DFT results

Mg2PCl (P3m1), (11-20) surface, 5.9 Å film by DFT-PBE => electron affinity (EA) 3.82 eV
GaS (R3m), sheet, 2 layers by DFT-r2SCAN => electron affinity (EA) 3.85 eV
SnGeSe<sub>2</sub> (Pmc2<sub>1</sub>, No. 26), free-standing 2D crystal, 3-layer-thick film by rev-vdW-DF2 (remark: doubtful) => electron affinity (EA) 4.46 eV
MoSeTe, neutral missing tellurium atom (V<sub>Te</sub>) in a sheet, cell size N<sub>atoms</sub> = 36 by DFT-PBE (remark: doubtful) => electron affinity (EA) 4.52 eV
TiGeO<sub>4</sub>(0 0 1) surface (I4<sub>1</sub>/a, No. 88), 10.2 Å thick by MS2 => electron affinity (EA) 4.47 eV
Y<sub>2</sub>HfO<sub>5</sub>(0 0 1) surface (Cmcm, No. 63), 5.4 Å thick by DFT-PBEsol => electron affinity (EA) 1.49 eV
MgCdS<sub>2</sub>(11-20) surface (P3m1, No. 156), 4.1 Å thick by DFT-PBE => electron affinity (EA) 3.55 eV
hexagonal La<sub>2</sub>O<sub>2</sub>S(11-20) surface (P-3m1, No. 164), 6.0 Å thick by PBEsol+D3 => electron affinity (EA) 1.46 eV
BaZnAsF(1 0 0) surface (P4/nmm, No. 129), 4.2 Å thick by HSE06@PBE => electron affinity (EA) 2.61 eV
Ga<sub>3</sub>Al<sub>2</sub>Sb<sub>5</sub>(11-20) surface (R3m, No. 160), 8.7 Å thick by DFT-PBEsol => electron affinity (EA) 4.11 eV
Ga3P2As (P3m1), (11-20) surface, 3.9 Å film by HSE06@PBE => electron affinity (EA) 3.44 eV
GaAlO<sub>3</sub>(11-20) surface (R-3, No. 148), 9.8 Å thick by HSE06@PBE => electron affinity (EA) 4.32 eV